With r2SCAN+rVV10 and r2SCAN, we obtain for AuYTe2 (Cm) an elastic stiffness C11 of 53.9 GPa, an elastic stiffness C12 of 18.5 GPa, an elastic stiffness C13 of 15.0 GPa, an elastic stiffness C22 of 76.4 GPa, an elastic stiffness C23 of 22.3 GPa and an elastic stiffness C33 of 62.3 GPa. With r2SCAN meta-GGA, we obtain for PdBiSbO6 (P312) an elastic stiffness C11 of 270 GPa, an elastic stiffness C12 of 135 GPa, an elastic stiffness C13 of 109 GPa, an elastic stiffness C33 of 170 GPa, an elastic stiffness C44 of 73.9 GPa and an elastic stiffness C15 of 17.2 GPa. With r2SCAN+rVV10 and r2SCAN, we obtain for BiSbTe3 (R3m) an elastic stiffness C11 of 73.0 GPa, an elastic stiffness C12 of 19.2 GPa, an elastic stiffness C13 of 18.6 GPa, an elastic stiffness C33 of 32.5 GPa, an elastic stiffness C44 of 19.5 GPa and an elastic stiffness C14 of -10.2 GPa. Calculations on AgGaGeSe4 (I-4) with r2SCAN+rVV10 and r2SCAN yield an elastic stiffness C16 of 0.1 GPa. With r2SCAN+rVV10 and r2SCAN, we obtain for orthorhombic gallium(III) selenide an elastic stiffness C11 of 101 GPa, an elastic stiffness C12 of 6.5 GPa, an elastic stiffness C13 of 22.8 GPa, an elastic stiffness C22 of 80.1 GPa, an elastic stiffness C23 of 25.2 GPa and an elastic stiffness C33 of 53.0 GPa. Calculations on MgSr2As2 (Cmc21) with r2SCAN+rVV10 and r2SCAN yield an elastic stiffness C44 of 25.9 GPa, an elastic stiffness C55 of 36.9 GPa and an elastic stiffness C66 of 34.8 GPa. With r2SCAN+U+rVV10 and HSE06, we obtain for V6O5F19 (Cm) an elastic stiffness C46 of 0.6 GPa. With r2SCAN meta-GGA, we obtain for SnZnAsP (I212121) an elastic stiffness C44 of 51.6 GPa, an elastic stiffness C55 of 51.0 GPa and an elastic stiffness C66 of 51.9 GPa. Calculations on Sr4SbAsO (I4mm) with r2SCAN+rVV10 and r2SCAN yield an elastic stiffness C11 of 98.4 GPa, an elastic stiffness C12 of 24.9 GPa, an elastic stiffness C13 of 25.4 GPa, an elastic stiffness C33 of 76.7 GPa, an elastic stiffness C44 of 28.9 GPa and an elastic stiffness C66 of 34.8 GPa. With r2SCAN+U and HSE06, we obtain for Sr2Fe2O5 (Ima2) an elastic stiffness C11 of 188 GPa, an elastic stiffness C12 of 112 GPa, an elastic stiffness C13 of 93.1 GPa, an elastic stiffness C22 of 204 GPa, an elastic stiffness C23 of 68.1 GPa and an elastic stiffness C33 of 213 GPa. Calculations on VBa2OF6 (Cc) with r2SCAN+U and HSE06 yield an elastic stiffness C11 of 101 GPa, an elastic stiffness C12 of 43.5 GPa, an elastic stiffness C13 of 40.3 GPa, an elastic stiffness C22 of 96.9 GPa, an elastic stiffness C23 of 48.3 GPa and an elastic stiffness C33 of 109 GPa. With r2SCAN meta-GGA, we obtain for Cd3O2S (Cc) an elastic stiffness C44 of 15.2 GPa, an elastic stiffness C55 of 12.8 GPa, an elastic stiffness C66 of 21.4 GPa, an elastic stiffness C15 of 10.8 GPa, an elastic stiffness C25 of -7.9 GPa and an elastic stiffness C35 of -1.2 GPa. With r2SCAN meta-GGA, we obtain for RbAuI4O12 (C2) an elastic stiffness C44 of 14.1 GPa, an elastic stiffness C55 of 21.1 GPa, an elastic stiffness C66 of 13.4 GPa, an elastic stiffness C15 of -1.1 GPa, an elastic stiffness C25 of -5.2 GPa and an elastic stiffness C35 of 8.0 GPa. With r2SCAN+rVV10 and r2SCAN, we obtain for SnP2Se6 (R3) an elastic stiffness C15 of 2.6 GPa. With r2SCAN+U and HSE06, we obtain for CrSnAsO6 (P42nm) an elastic stiffness C11 of 296 GPa, an elastic stiffness C12 of 193 GPa, an elastic stiffness C13 of 149 GPa, an elastic stiffness C33 of 501 GPa, an elastic stiffness C44 of 121 GPa and an elastic stiffness C66 of 230 GPa. With r2SCAN meta-GGA, we obtain for Be2ZnTe3 (Cc) an elastic stiffness C11 of 109 GPa, an elastic stiffness C12 of 32.7 GPa, an elastic stiffness C13 of 25.7 GPa, an elastic stiffness C22 of 110 GPa, an elastic stiffness C23 of 25.8 GPa and an elastic stiffness C33 of 115 GPa.